First-principles data

uncovered (111) face of In<sub>2</sub>O<sub>3</sub> in its bixbyite form, C atom (in C5H7O2; bonded to H and 2 C) of reacted acetylacetone (enol) (split into C5H7O2 (on In) and H (on O)), adsorbed at an areal density of 0.56/nm²; r2SCAN ΔSCF on r2SCAN+rVV10 geometries (remark: other products may be lower); C 1s core ionization energy (relative to the vacuum level of the surface with no adsorbate, calibrated using one experimental peak) 289.55 eV
CNH* dissociation to CN* and H* on NiSi(010) with mixed Ni/Si termination (indexed with b < a < c); RPBE//rev-vdW-DF2; activation barrier relative to the adsorbed reactant 0.95 eV
amorphous Si<sub>3</sub>N<sub>4</sub>, surface groups: 4.3 NH<sub>2</sub>/nm² + 4.3 NH/nm², reaction Mo(cht)(CO)3 → Mo(cht)(CO)2* + CO (Mo(cht)(CO)3 = tricarbonyl(cycloheptatriene)molybdenum) at a full inhibitor layer of acetylacetone (enol) (bound by Hacac + NH2* → C5H7O2* + NH3; 3.4 per nm²), less one molecule per cell,, cell footprint 1.16 nm², gas pressure set to 10 Pa; transition-state theory on ωB97M-V//r2SCAN+rVV10 (remark: not checked against measurements; from a constrained structure, not a true saddle; its edge-sharing tetrahedra may be unusually reactive; one patch of a glass that a learned potential made; the separated products may be too high; the slab has a lower form; with estimated vibrations); lg(r<sub>net</sub> / s⁻¹) per site, competing pathways excluded, T = 150 °C -25.8; lg(r<sub>net</sub> / s⁻¹) per site, competing pathways excluded, T = 250 °C -21.2; lg(r<sub>net</sub> / s⁻¹) per site, competing pathways excluded, T = 350 °C -18.1
organosilica glass (SiCOH) with Si:CH3 = 3:2 (model composition Si<sub>27</sub>C<sub>18</sub>O<sub>45</sub>H<sub>54</sub>), reaction Si-CH3 + HF → Si-F + CH4 of one molecule with one Si-CH3 bond, bond with min. E<sub>TS</sub> among those tested; PBE0-D3(BJ) on r2SCAN+rVV10 geometries (remark: barely checked against measurements; the glass is a bond-switching model; probably about 0.2 eV too low, to judge by coupled cluster on molecules); activation energy relative to the molecule's lowest-energy state next to the bond 1.81 eV
Pca2₁ ZrO<sub>2</sub> with In on 3.12% and Nb on 3.12% of the cation sites, fully relaxed Zr<sub>30</sub>InNbO<sub>64</sub> supercell, one special quasi-random structure; r2SCAN+rVV10; mass per unit volume 6.081 g cm⁻³; effective polar vibrational mode frequency 304 cm⁻¹
Y<sub>2</sub>Ni<sub>3</sub>Si<sub>5</sub> (Ibam), crystal structure from r2SCAN, cell edges c, a, b in order of increasing length; r2SCAN + spin-orbit coupling + Boltzmann transport with a constant relaxation time (remark: the same calculation in r2SCAN missed its lab check on Hall coefficients for a constant mean free path); ordinary low-field Hall coefficient R<sub>H</sub> for B ∥ a at 295 K (negative for electrons) 7.88 ×10⁻¹⁰ m³/C; low-field Hall coefficient R<sub>0</sub> for H ∥ b at T = 295 K 9.69 ×10⁻¹⁰ m³/C; ordinary Hall resistivity per unit field ρ<sub>H</sub>/B at 295 K for weak B along c (negative for electron-like conduction) 14.5 ×10⁻¹⁰ m³/C; 295 K ordinary Hall coeff. (low field, avg. over directions, − for electrons, + for holes) 10.7 ×10⁻¹⁰ m³/C
atomic N adlayer on Ru(0001), 1.02 nm² of surface per periodic cell; rev-vdW-DF2; integral formation energy per adsorbate at 13.8 nm⁻², referred to gaseous N<sub>2</sub> -0.03 eV; integral formation energy per adsorbate at 15.7 nm⁻², referred to gaseous N<sub>2</sub> 0.21 eV
N adatom overlayer on Al/Ni-terminated NiAl(110), 0.94 nm² of surface per periodic cell; rev-vdW-DF2; work function Φ at 1.1 nm⁻² 4.80 eV; layer-averaged Bader charge of the adsorbates at a surface density of 1.1 nm⁻² -1.93 e
the reaction Mo(N(CH3)2)2(NH2)* + H* → Mo(N(CH3)2)(NH2)* + HN(CH3)2* on Mo/N-terminated β-Mo2N(001); rev-vdW-DF2 (remark: this method missed its lab check; the saddle is only one stage's, and another may be higher; DFT didn't follow the whole path); activation barrier from reactants adsorbed at infinite separation 1.58 eV
surface reaction Mo(CH<sub>2</sub>CHCHCH<sub>2</sub>)_ads → Mo(CH<sub>2</sub>CHCCH<sub>2</sub>)_ads + H_ads on single-crystal Mo(110); rev-vdW-DF2 (remark: this method missed its lab check); activation barrier relative to the adsorbed reactant 0.90 eV
a-InGaZnO<sub>4</sub> (cooling rate 270 K/ps), Ga atom (bonded to 4 O; 3.51 Å from the defect) at interstitial H (charge -1; as a hydroxyl; nearest metals Ga at 2.5 Å, Ga at 2.6 Å, Zn at 2.6 Å, In at 2.7 Å and Ga at 2.8 Å); r²SCAN (remark: not checked against measurements; a learned potential made the glass; it may ionize in a larger cell; metals trap two of the electrons, and in HSE06 such forms are almost never as stable as charge +1; includes a lasting rearrangement of the glass; without the cell's charged background, about 0.2 eV higher per unit of positive charge; with the core hole its sign may differ); initial-state Ga 1s core-level binding energy shift relative to the Ga average in the defect-free film 0.02 eV; Ga 1s BE shift (initial state only, same atom, defective minus pristine) -0.10 eV
In-Ga-O in the amorphous phase (In:Ga at. ratio 1:1), O atom (bonded to 2 In and 1 Ga; 2.68 Å from the defect) at an O vacancy holding two H (charge 0; as two H on metals; the missing O was bonded to 1 In and 2 Ga; nearest metals Ga at 1.8 Å, In at 2.1 Å, Ga at 2.9 Å, Ga at 3.0 Å and Ga at 3.3 Å); LAK on r2SCAN geometries (remark: such values missed their lab check; a learned potential made the glass; includes a lasting rearrangement of the glass); nuclear quadrupole coupling constant C_Q of ¹⁷O 4.02 MHz